First-principles data

compound; symmetry; method; result
InRhCoZr; F-43m; r2SCAN; V/N 16.4 Å³/atom
CdK4Rb2P2Te; P4/mmm; HSE06, on r2SCAN's cells; "linear pressure coefficient of Eg from HSE06 138 meV per GPa; HSE06 bandgap deformation potential dE_g/dlnV -2.29 eV"